Calculated properties

- LuScInF7 in Amm2: DFT-r2SCAN average distance between Lu and its 7 nearest neighbours 2.168 Å